## Si(100)-(2×1) surface with one NH2 and one H per dimer (all NH2 on the same side of the dimer row), etch step (*Si)2(*SiH)Si(NH2) + HF(g) + H2O(g) → (*Si)2(*SiH)SiF + H2O(g) + NH3(g) (HF replacing NH2, with H2O as the proton's relay), 1.18 nm² cell
transition-state theory on HSE06-D3(BJ)//r2SCAN+rVV10 with a CCSD(T) cluster correction results
remark: r2SCAN+rVV10 missed its lab check on barriers
log10 of the rate constant of crossing the barrier in s⁻¹ (from the adsorbed state, 25 °C): 1.6
log10 of the rate constant of crossing the barrier in s⁻¹ (from the adsorbed state, 250 °C): 6.3
log10 of the rate constant of crossing the barrier in s⁻¹ (from the adsorbed state, 600 °C): 8.8

## clean Si(001)-2×1, with one As atom in the nearest like top site that isn't bonded to the site, reaction AsH3(g) → AsH2* + H* (dissociative adsorption) at the two atoms of one dimer (bare Si and bare Si), 2.36 nm² cell
transition-state theory on rev-vdW-DF2//r2SCAN+rVV10 results
remark: r2SCAN+rVV10 missed its lab check on barriers; a lower path may exist; the adsorbed state is at another site
log10 of the rate constant of crossing the barrier in s⁻¹ (from the adsorbed state, 400 °C): 8.4
log10 of the rate constant of crossing the barrier in s⁻¹ (from the adsorbed state, 600 °C): 9.4
log10 of the rate constant of crossing the barrier in s⁻¹ (from the adsorbed state, 800 °C): 10.0
log10 of the rate constant of crossing the barrier in s⁻¹ (from the adsorbed state, 1000 °C): 10.4

## 2×1-reconstructed clean Si(001), reaction C (adatom) + Si (top layer) → C (top layer) + Si (adatom) (an adatom's exchange into the top layer), 2.36 nm² cell
transition-state theory on HSE06-D3(BJ)//r2SCAN+rVV10 results
remark: not checked against measurements
log10 of the rate constant of crossing the barrier in s⁻¹ (400 °C): 6.0
log10 of the rate constant of crossing the barrier in s⁻¹ (600 °C): 7.7
log10 of the rate constant of crossing the barrier in s⁻¹ (800 °C): 8.7
log10 of the rate constant of crossing the barrier in s⁻¹ (1000 °C): 9.4

## otherwise H-passivated Si(001)-2×1 surface, reaction SiH3CH3(g) → SiH2CH3* + H* (dissociative adsorption) at the two atoms of one dimer (bare Ge and bare Ge), 2.36 nm² cell
transition-state theory on ωB97M-V//r2SCAN+rVV10 results
remark: r2SCAN+rVV10 missed its lab check on barriers
log10 of the rate constant of crossing the barrier in s⁻¹ (from the adsorbed state, 800 °C): 9.0
log10 of the rate constant of crossing the barrier in s⁻¹ (from the adsorbed state, 1000 °C): 9.5

## non-crystalline SiO2 with 4.1 surface OH per nm², reaction O-H* + (O)2HfCl2* → (O)3HfCl* + HCl (later ligand exchange; following O-H* + HfCl4 → O-HfCl3* + HCl and then O-H* + O-HfCl3* → (O)2HfCl2* + HCl; the grafted Hf is bonded to two O and one OH of the surface), 1.45 nm² cell
transition-state theory on rev-vdW-DF2//r2SCAN+rVV10 results
remark: r2SCAN+rVV10 missed its lab check on barriers; one patch of a glass that a learned potential made; the products lie above the transition state
log10 of the rate constant of crossing the barrier in s⁻¹ (100 °C): 2.7
log10 of the rate constant of crossing the barrier in s⁻¹ (200 °C): 5.0
log10 of the rate constant of crossing the barrier in s⁻¹ (300 °C): 6.4
log10 of the rate constant of crossing the barrier in s⁻¹ (400 °C): 7.5

## Ge(001)-2×1:H (otherwise fully H-covered) at +1.5% in-plane strain, reaction Cl* + H* → HCl(g) (recombinative desorption; both atoms leave one Ge atom) with both atoms from the first of two neighbouring top atoms that aren't dimerised (GeH-Cl and GeH-H), 2.64 nm² cell
transition-state theory on rev-vdW-DF2//r2SCAN+rVV10 results
remark: r2SCAN+rVV10 missed its lab check on barriers
log10 of the rate constant of crossing the barrier in s⁻¹ (300 °C): -0.4
log10 of the rate constant of crossing the barrier in s⁻¹ (400 °C): 1.7
log10 of the rate constant of crossing the barrier in s⁻¹ (500 °C): 3.3

## NH2/NH-terminated β-Si3N4(0001) (6.0 NH2 nm⁻², 6.0 NH nm⁻²), reaction N-BCl2* + N2H4 → N-BCl(NHNH2)* + HCl (co-reactant's ligand exchange; following N-H* + BCl3 → N-BCl2* + HCl; the grafted B is bonded to one NH of the surface), 1.50 nm² cell
transition-state theory on ωB97M-V//r2SCAN+rVV10 results
remark: r2SCAN+rVV10 missed its lab check on barriers; the products lie above the transition state
log10 of the rate constant of crossing the barrier in s⁻¹ (from the adsorbed state, 400 °C): 8.7

## α-Al2O3 (0001), clean surface, ligand transfer O* + NbF5 → O-NbF4* + F*, which hands F to a top Al atom (originally bonded to 3 O), 1.37 nm² cell
transition-state theory on HSE06-D3(BJ)//r2SCAN+rVV10 results
remark: not checked against measurements; a higher saddle may lie on the way
log10 of the rate constant of crossing the barrier in s⁻¹ (from the adsorbed state, 150 °C): 12.0

## bare monoclinic HfO2(-111), ligand transfer O* + BF3 → O-BF2* + F*, which hands F to a top Hf atom (originally bonded to 6 O), 1.31 nm² cell
transition-state theory on RPBE//r2SCAN+rVV10 results
remark: not checked against measurements; a higher saddle may lie on the way; the saddle covers only a later part of the step
log10 of the rate constant of crossing the barrier in s⁻¹ (from the adsorbed state, 150 °C): 9.8
log10 of the rate constant of crossing the barrier in s⁻¹ (from the adsorbed state, 250 °C): 10.5
log10 of the rate constant of crossing the barrier in s⁻¹ (from the adsorbed state, 350 °C): 11.0

## GaN(0001) with 75% of the surface Ga atoms terminated by OH and 25% by H2O, etch step *Ga + *OH + HF(g) + H2O(g) → *Ga-F + H2O(g) + H2O(g) (HF turning OH into H2O, with H2O as the proton's relay), 1.05 nm² cell
transition-state theory on r2SCAN+rVV10 results
remark: not checked against measurements; a barrierless path may exist; a lower path may exist; other bonds change too; the polar slab has an unscreened field; the products lie above the transition state; the surface is metastable, as it has a lower form
log10 of the rate constant of crossing the barrier in s⁻¹ (from the adsorbed state, 25 °C): 5.2
log10 of the rate constant of crossing the barrier in s⁻¹ (from the adsorbed state, 250 °C): 8.6
log10 of the rate constant of crossing the barrier in s⁻¹ (from the adsorbed state, 600 °C): 10.4

## otherwise H-covered GaN(0001), with one Si atom in the nearest like top site that isn't bonded to the site, reaction CH3* + H* → CH4(g) (recombinative desorption) at two neighbouring top atoms (Ga-CH3 and Ga-H), H on three top atoms in four, 1.05 nm² cell
transition-state theory on HSE06-D3(BJ)//r2SCAN+rVV10 results
remark: r2SCAN+rVV10 missed its lab check on barriers
log10 of the rate constant of crossing the barrier in s⁻¹ (700 °C): -1.0
log10 of the rate constant of crossing the barrier in s⁻¹ (900 °C): 1.5
log10 of the rate constant of crossing the barrier in s⁻¹ (1100 °C): 3.2

## hydroxylated bixbyite In2O3(111) with 3.4×10¹⁴ cm⁻² bridging OH groups, reaction O-H* + Si2Cl6 → O-Si(SiCl3)Cl2* + HCl (first ligand exchange; SiCl3 = trichlorosilyl), 1.78 nm² cell
transition-state theory on r2SCAN+rVV10 results
remark: this method missed its lab check on barriers; other bonds change too
log10 of the rate constant of crossing the barrier in s⁻¹ (from the adsorbed state, 100 °C): 6.5
log10 of the rate constant of crossing the barrier in s⁻¹ (from the adsorbed state, 200 °C): 7.6
log10 of the rate constant of crossing the barrier in s⁻¹ (from the adsorbed state, 300 °C): 8.4
log10 of the rate constant of crossing the barrier in s⁻¹ (from the adsorbed state, 400 °C): 8.9

## NH2/H-terminated AlN(10-10), with one NH2 per surface Al and one H per surface N, reaction N-AlCl2* + N2H4 → N-AlCl(NHNH2)* + HCl (co-reactant's ligand exchange; following N-H* + AlCl3 → N-AlCl2* + HCl; the grafted Al is bonded to one N and two NH2 of the surface), 0.93 nm² cell
transition-state theory on ωB97M-V//r2SCAN+rVV10 results
remark: r2SCAN+rVV10 missed its lab check on barriers; a higher saddle may lie on the way; the products lie above the transition state
log10 of the rate constant of crossing the barrier in s⁻¹ (from the adsorbed state, 300 °C): 3.5
log10 of the rate constant of crossing the barrier in s⁻¹ (from the adsorbed state, 400 °C): 4.7